DFT results

crystal; system; theory; remark; segregation energy relative to a substitutional site in bulk W (negative = favorable segregation) [eV]
W (bcc) sigma-5 (210)[001] symmetric tilt boundary containing Zn; solute on the W site 1.0 Å away from the interface plane, boundary area of 0.90 nm² per solute atom; r²SCAN; this method missed its lab check; -0.70
S at the coincidence interface of W(001) with TiN(001); most stable interstitial site, one solute atom per 0.80 nm², matched at 8:9 surface cells, rotated by 45°, TiN strained by -0.2% and -0.2%; r²SCAN; "not checked against measurements; an idealized interface, with no sites tried inside the TiN"; -3.82